DFT results

When As on O's site in monoclinic HfO2 [P21/c] (charge 0, spin 1/2, on the O site with 3 Hf at a mean 2.08 Å, about C1 symmetry, nucleus: Hf with 6 O at 2.02 to 2.24 Å and 1 As at 2.79 Å, 2.79 Å from the atom with the most spin) is calculated with PBEsol on HSE06 geometries (remark: this charge is never the stable one), the spin-up minus spin-down electron count in the atom's Voronoi cell is 0.040 electrons.

When H2 on Si-terminated tetragonal MoSi2(112) is calculated with r2SCAN+rVV10//rev-vdW-DF2 (remark: the same calculation in rev-vdW-DF2 missed its lab check on binding energies), the adsorption free energy in the harmonic approximation at 200 °C and 10 Pa is 0.64 eV, the adsorption free energy in the harmonic approximation at 300 °C and 10 Pa is 0.77 eV and the adsorption free energy in the harmonic approximation at 400 °C and 10 Pa is 0.90 eV.

When Ir⁺ formation with allyl radical loss by electron impact in the gas phase (e + Ir(C3H5) → Ir⁺ + C3H5 + 2e) is calculated with ωB97M-V//ωB97X-D3(BJ) (remark: not checked against measurements; includes a large, rough spin-orbit shift; a ground state's spin is unsure), the 0 K thermochemical threshold energy is 11.77 eV.

When Ni(111) with adsorbed CH2CNHCH2 is calculated with r2SCAN+rVV10//rev-vdW-DF2 (remark: the same calculation in rev-vdW-DF2 missed its lab check), the ΔE_form with CH4, NH3 and H2 gases as the energy reference is 3.54 eV.

We ran r2SCAN meta-GGA on SiO2 [P3121] (α-quartz structure, in biaxial tension in (0001), equal strains in the plane, free along its normal) (remark: past the peak, where the crystal may have given way; past the first instability in r2SCAN) and found that its volume strain ε_V at 40% in-plane biaxial strain is 15.8 %.

We ran r2SCAN meta-GGA on the F(i)–Pt(Si) center in c-Si (charge -1, C1 but nearly Cs symmetry, local vibrational mode: the only one found about its light atoms, mainly a stretch of Si-F) (remark: further local modes may be missing) and found that its fraction of the mode's kinetic energy localized on the defect's F atom is 0.59, its fraction of the mode's kinetic energy on a Si atom 1.64 Å from the defect's F atom is 0.41 and its vibration angle of the defect's F atom from a ⟨111⟩ direction is 15 deg.

When polar orthorhombic (Pca21) ZrO2 with Cd on 6.25% of the cation sites and compensating vacancies on 3.12% of the O sites (stress-free, one quasi-random Zr30Cd2O62 cell) is calculated with DFT-LDA (remark: not checked against measurements), the arithmetic mean of the Voigt and Reuss bulk moduli is 212 GPa and the shear modulus (Voigt–Reuss–Hill average) is 94 GPa.

When chlorine interstitial (Cl_i) in a-InGaZnO4 quenched at a rate of 3 K/ps (where at charge -1 it settles as chloride, Cl forming a 2.64 Å bond to In and a 2.65 Å bond to Ga, Fermi level at the bottom of the conduction band, ½Cl2 as the reference state) is calculated with r2SCAN meta-GGA (remark: a learned potential made the glass; not checked against measurements; one site in one model), the energy of formation for charge state -1 is -1.02 eV.